Computed values

At the DFT-r2SCAN level, O6 Pb2 Sn1 Ti1 (P4/mmm, No. 123) shows a ρ_calc of 8.696 g/cm3, a mean NN distance of 2.140 Å, a cell parameter a of 4.021 Å, a unit-cell parameter c of 7.995 Å and a mean distance d_avg of the 6 nearest atoms from the Sn site of 2.030 Å. At the optB88-vdW level, Pb1 Te2 Zn1 (R3m, No. 160) (-1% biaxial strain parallel to (0001)) (remark: doubtful) shows a me* of 0.35 m_e. According to PET-OMAD-S (machine-learned potential), CsCl-type RuGa (+1.5% biaxial strain parallel to (001)) (remark: without LO-TO splitting) has a top zone-centre optical mode of 216 cm-1. At the DFT-r2SCAN level, In2 Mo1 O6 (I-42m, No. 121) shows a ΔHf of -1.92 eV atom⁻¹. According to SCAN, Al1 As1 In1 P1 (Pmn21, No. 31) has a ΔHf of -0.49 eV atom⁻¹. According to DFT-PBEsol, O7 P1 V3 (R3m, No. 160) (120° spin structure) has a computed lowest direct bandgap of 0.400 eV. According to PET-OMat-S (machine-learned potential), Nb5 P6 Ta1 (Amm2, No. 38) has a Hill shear modulus of 119.3 GPa, a polycrystalline Young's modulus (Hill) of 295.4 GPa, a Poisson's ratio from the Hill-averaged bulk and shear moduli of 0.238, an isotropic aggregate VP of 6.981 km s⁻¹, a transverse elastic wave velocity in the polycrystal of 4.093 km s⁻¹ and a Debye temperature from elastic wave velocities of 534.5 K. According to DFT-PBEsol, Br6 Ca1 Pb1 Tl2 (Fm-3m, No. 225) has a hole effective mass (harmonic mean over directions) of 0.917 m_e. According to MACE-MPA-0 (machine-learned potential), Ag1 K5 O2 Pd1 (P4/mmm, No. 123) (remark: without LO-TO splitting) has a top zone-centre optical mode of 420 cm-1. According to DFT-HSE06, Cl1 Cs3 O4 S1 (P-43m, No. 215) has a ΔHf of -1.90 eV atom⁻¹. According to r²SCANh, InGaAl3Sb5 (Cm) (+1.6% biaxial strain in the (001) plane) has a computed energy gap of 1.29 eV. At the DFT-r2SCAN level, Y2Cr2C3 (C2/m) shows a cell parameter a of 10.38 Å, a lattice constant b of 3.378 Å, a unit-cell parameter c of 5.548 Å, a ρ_calc of 5.635 g/cm3, a mean NN distance of 2.071 Å and a conventional unit-cell parameter β of 105.6 deg.